First-principles data

Formula, Case, Method, Remark, E_ads for reactive adsorption from the gas phase (negative if exothermic) [eV]
"AlEt3 adsorbed on Si(100)-(2×1), with one F on each dimer atom", "coverage 0.85 per nm², reacted: split into AlC4H10F (with F from the surface, on F) and C2H5 (on Si), 1 Al-C bond opened", rev-vdW-DF2//r2SCAN+rVV10, "not checked against measurements; counts from the monomer, though the vapour can be largely dimers; other products may be lower", -2.29
XeF2 adsorbed on amorphous HfO2 with 6.7 F per nm², "coverage 0.84 per nm², reacted: split into Xe (unbound) and 2 × F (on Hf), 2 Xe-F bonds opened", ωB97M-V//r2SCAN+rVV10, "not checked against measurements; one small patch, and a learned potential made the glass; the surface is metastable, as it has a lower form; other products may be lower", -2.69